Compound & Space group & System & Theory & Remark & Isotropic component of the aluminum-27 hyperfine interaction [MHz] & Axial part b of the aluminum-27 hyperfine interaction (A∥ = A_iso + 2b) [MHz] \\
\hline
sapphire (alumina) & - & O self-interstitial, charge -1, spin 1/2, about C2 symmetry, nucleus: Al with 6 O at 1.84 to 2.06 Å, 1.84 Å from the atom with the most spin, mean of 2 alike & DD-PBE0 on HSE06 geometries & this charge is never the stable one; the isotropic part lacks core polarization & -13.3 & 0.74 \\
wurtzite aluminum nitride & P6₃mc & P-on-N substitution, charge +3, spin 1/2, about C1 symmetry, nucleus: Al with 4 N at 1.87 to 1.91 Å, 4.97 Å from the atom with the most spin & r2SCAN on HSE06 geometries & a lower, rearranged state exists; the isotropic part lacks core polarization & 8.96 & 2.05 \\